Calculated properties

Formula; Symmetry; Theory; Remark; Result
LiMo2O4; Imma; r2SCAN+U; -; net magnetic moment per magnetic atom with unconstrained spin directions 0.00 μ_B
ScAsTe; Pnma; r2SCAN; -; "density 6.09 g/cm3; signed distance to the hull of all other phases (positive above) 51 meV/atom; E_coh 4.15 eV atom⁻¹"
Cd4TeS3; Pmn21; r2SCAN+rVV10; -; formation enthalpy -0.70 eV atom⁻¹
Nd3CoGe2; Pnma; r2SCAN; 4f moments left out; magnetic moment per atom 0.01 μ_B/atom